tetragonal CoRhSi2Sr2 (space group P-4m2, no. 115), neutral point defect Co_Si, 24-atom host supercell by r2SCAN (remark: doubtful) → total magnetic moment per cell 3.659 Bohr magnetons
orthorhombic SSc3Se2(100) slab (space group Immm, no. 71), 5.6 Å thick by N12 → work function 2.77 eV